Simulation summary

At the r²SCAN+rVV10 level, ordered La₃PTe₁.₅Se₀.₅ in C2/m shows an enthalpy of formation of -1.97 eV per atom.
According to r2SCAN meta-GGA, ordered BaAl₂Ge₁.₅Si₀.₅ in P4̄m2 has a DOS at EF of 0.35 per eV per atom.
According to r2SCAN meta-GGA, BaGe₆Ir₄ in Fmm2 has a main component Vzz of the EFG tensor at Ba of 14.7 ×10²¹ V/m², an asymmetry parameter η of the Ba EFG tensor of 0.04, a Ba NQCC (absolute value) of 84.0 MHz and a highest NQR transition frequency for Ba of 42.0 MHz.
According to r2SCAN meta-GGA, Cu₂La₂Mg₃ in C2/m has a lanthanum 5d occupation number per atom of 2.8, an occupied La 5d band center relative to the Fermi level of -1.66 eV, a lanthanum 4f occupation number per atom of 0.1, an occupied La 4f band center relative to the Fermi level of -1.43 eV, a copper 3d occupation number per atom of 9.7 and an occupied Cu 3d band center relative to the Fermi level of -3.21 eV.
According to r2SCAN meta-GGA, CaPd15Bi4 in P4/mmm has an interband part of Im ε(ω) at a photon energy of 3 eV of 12 and an interband part of Im ε(ω) at a photon energy of 5 eV of 6.9.
At the r2SCAN meta-GGA level, Ba₂In₂Sr in C2/m (remark: metallic, and in good metals electrons carry most of the heat) shows a K/μ of 2.66, a longitudinal elastic wave velocity (vl) of 2.53 km s⁻¹, a sound velocity vT (shear mode) of 1.27 km s⁻¹, an average speed of sound of 1.42 km s⁻¹, a TD of 123 K and a minimum phonon thermal conductivity of 0.24 W/m-K.
At the r2SCAN meta-GGA level, ordered Ba₀.₅Sr₀.₅Sn in Amm2 shows a C11 of 60.8 GPa, a C12 of 20.3 GPa, a C13 of 18.0 GPa, a C22 of 62.5 GPa, a C23 of 20.1 GPa and a C33 of 55.6 GPa.
At the r2SCAN meta-GGA level, O₇P₂Si in P1̄ shows an effective mass of electrons of 0.53 m0.
At the r2SCAN meta-GGA level, Au4InSn12 in Im-3 shows an interband part of Im ε(ω) at a photon energy of 0.5 eV of 109, an interband part of Im ε(ω) at a photon energy of 0.75 eV of 75, an interband part of Im ε(ω) at a photon energy of 1 eV of 64, an interband part of Im ε(ω) at a photon energy of 1.25 eV of 59, an interband part of Im ε(ω) at a photon energy of 1.5 eV of 44 and an interband part of Im ε(ω) at a photon energy of 2 eV of 33.
According to r2SCAN meta-GGA, ZrTiSe in P4/nmm (remark: metallic, and in good metals electrons carry most of the heat) has a K/μ of 1.98, a longitudinal elastic wave velocity (vl) of 4.85 km s⁻¹, a sound velocity vT (shear mode) of 2.67 km s⁻¹, an average speed of sound of 2.97 km s⁻¹, a TD of 327 K and a minimum phonon thermal conductivity of 0.77 W/m-K.
At the r2SCAN meta-GGA level, C₂PTi₄ in Cmcm shows a main component Vzz of the EFG tensor at C of -0.69 ×10²¹ V/m², an asymmetry parameter η of the C EFG tensor of 0.47, a main component Vzz of the EFG tensor at P of -2.65 ×10²¹ V/m² and an asymmetry parameter η of the P EFG tensor of 0.91.
According to r2SCAN meta-GGA, Ga₁₂HfY₃ in P4/mmm has a volume of 18.5 Å³/atom.